Simulation summary

crystal & space group & system & theory & shortest W–W distance [angstrom] & smallest separation between any tungsten atom and its nearest molybdenum neighbour [angstrom] & shortest Mo–Mo distance [angstrom] \\
\hline
cubic molybdenum (Mo) & Im-3m & random distribution of W on the Mo sublattice, c = 6.0/100 per lattice site & PBEsol & 2.70 & 2.70 & 2.70 \\